Simulation summary

compound	space group	case	theory	remark	result	measured
1L-BiTeCl/1L-GaSe	-	-	HSE06 with a spin-orbit shift	-	calculated band gap of the bottom layer 2.983 eV; calculated band gap of the top layer 1.337 eV	-
K2AmTeO6	Fm-3m	-	DFT-r2SCAN	-	Vzz(K) 0.036 ×10²¹ V/m²; EFG asymmetry (K) 0.00; absolute value of the nuclear quadrupole coupling constant of potassium 0.053 MHz; maximum potassium nuclear quadrupole resonance (NQR) frequency 0.027 MHz; Vzz(Te) -4.67 ×10²¹ V/m²; EFG asymmetry (Te) 0.00	-
Ba2BiO4	No. 1	H interstitial (H_i)	r²SCAN with HSE06 band edges	further charges may be stable	transition level ε(-/+) measured down from the CBM 0.16 eV	-
Ni8PdPt6	No. 12	-	r²SCAN+SOC	-	orbital magnetic moment of palladium with spins along [3 0 −1] 0.015 μB; μ_orb of Pd (spins ∥ [0.58 0 1]) -0.007 μB	-
chalcopyrite copper aluminum disulfide	-	geometry optimized with r2SCAN	G₀W₀@HSE06	-	calculated energy band gap 3.71 eV	band gap 3.49 eV (chalcopyrite, direct)
GaMn2V	No. 123	-	r²SCAN+SOC	-	anisotropy constant K 0.0030 MJ/m³; magnetocrystalline anisotropy energy 0.0003 meV per magnetic atom	-
Tl-1201 (Ba2CuO5Tl)	-	-	DFT-r2SCAN	-	smallest principal Drude plasma energy ħω_p 0.79 eV; position of the lowest plasmon resonance 21.59 eV; spectral extent of optical hyperbolicity 0.19 eV	-
AgCu2NbSe4	No. 111	-	GW (G₀W₀@r²SCAN)	-	calculated energy band gap 2.23 eV	-